Simulation summary

compound & system & method & ionization potential [eV] \\
\hline
GaTe & sheet & DFT-HSE06 & 5.65 \\